DFT results

orthorhombic Sn$_2$CdMnCu$_4$S$_8$ [#38] / PET-OMat-S (machine-learned potential) / polycrystalline transverse sound velocity: 2.313 km/s / θ$_D$ from elastic constants: 279.5 K
BeZnCdTe3 [Cc] / PET-OMAD-S (machine-learned potential) / polycrystalline transverse sound velocity: 1.957 km/s / θ$_D$ from elastic constants: 215.1 K